Compound, Symmetry, Case, Method, Remark, Result
decomposition of surface-bound CH₃CH₂I to surface-bound CH₂CH₂I and H on Ir(111) with 2.9 coadsorbed CH₂CHCH₂ per nm², -, lateral cell area: 1.03 nm², harmonic transition-state theory on RPBE//rev-vdW-DF2, "the layer rearranges into a higher form than its reference, and a lower one may exist; further bonds break past the saddle; the reactant is unbound in this method, so this means little", lg(k_fwd/s⁻¹) at 200 °C 5.8; lg(k_fwd/s⁻¹) at 300 °C 6.9; lg(k_fwd/s⁻¹) at 400 °C 7.7
the gas-phase protolysis SiClF2CH3 + HF → SiClF3 + CH4, -, -, transition-state theory with Eckart tunneling on r²SCAN-D4//ωB97X-D3(BJ), the same calculation in ωB97M-V missed its lab check on rates, "log10 k at 100 °C (high-pressure limit, k in cm³ molecule⁻¹ s⁻¹) -31.9; log10 k at 200 °C (high-pressure limit, k in cm³ molecule⁻¹ s⁻¹) -28.1; log10 k at 300 °C (high-pressure limit, k in cm³ molecule⁻¹ s⁻¹) -25.5; log10 k at 400 °C (high-pressure limit, k in cm³ molecule⁻¹ s⁻¹) -23.7"
ordered Hf₀.₅Zr₀.₅O₂, Pc, "C_O, on the O sublattice with 2 Hf and 2 Zr neighbours, average bond length 2.19 Å, total magnetization 0 μB for q = +2 and 1 μB for q = +1, in a metastable structure at q = +2", DFT (r2SCAN), one charge is never the lowest (negative U); the host also self-traps holes; such energies were too low in their lab check, "vertical emission energy for radiative hole capture at charge state +1 0.73 eV; vertical excitation energy from the VBM to the defect level, initial charge state +2 3.25 eV"
ScAl, Pm-3m, "Ti migration by the vacancy mechanism, on Al's site, paired with a vacancy of Al", optB86b-vdW on r²SCAN geometries, "the same calculation in r2SCAN missed its lab check; the whole cell distorts, so it may depend on the cell's size; an upper bound", Ea for diffusion at constant cv 2.73 eV
SiH₃Cl on Ru/Si-terminated RuSi(110) (CsCl type) with 7.2 Cl/nm² precoverage, -, lateral cell area: 0.97 nm², optB88-vdW//rev-vdW-DF2, "the same calculation in rev-vdW-DF2 missed its lab check on clean surfaces; the layer rearranges into a higher form than its reference, and a lower one may exist; an adsorbed state may be short-lived; it may split as it lands", coverage-induced change in adsorption energy from the clean surface (positive if weaker) 0.75 eV
cubic La₂O₃, Ia3̄, Agᵢ, DD-RSH-CAM, a lower state may be missing; the carriers may be the host's own; less sure for a partly filled d or f shell; r2SCAN misplaces the host's 4f levels; the host's gap may be too wide; this method missed its lab check, transition level (−/+) above Ev 5.06 eV; transition level (−/+) below Ec 1.16 eV
amorphous InGaZnO₄ with a low mass density of 5.24 g cm⁻³, -, "O atom (neighbours Zn at 1.87 Å (which has 4 O), In at 2.00 Å (4 O), In at 2.16 Å (6 O)), quenched sample no. 7, free of defects, convolved with a 1 eV broadening function, energies calibrated on the observed peak of ZnO", r²SCAN with a full core hole, not checked against measurements; a learned potential made the glass, "O K-edge XAS peak cross-section (1st of 4 peaks) 0.52 Mb; O K-edge XANES peak height (absolute cross section, 2nd of 4 peaks) 0.85 Mb; O K-edge absorption cross section at the 3rd of 4 peaks 0.72 Mb; O K-edge absorption cross section at the 4th of 4 peaks 0.41 Mb"
amorphous SiO2 with 1.4 free OH per nm², -, "etch step (*O)3SiF + HF(g) + H2O(g) → (*O)2SiF2 + *OH + H2O(g) (HF breaking the Si-O back bond, with H2O as the proton's relay), at the Si that starts bonded to F at 1.58, O at 1.63, O at 1.63 and O at 1.65 Å, whose 1.65 Å bond breaks, 1.45 nm² cell", r²SCAN+rVV10, "one patch of a glass that a learned potential made; one site of one small amorphous model; other bonds change too; the saddle covers only part of the step; the surface is metastable, as it has a lower form", change in outward dipole moment per cell from the initial surface to the transition state 0.22 e Å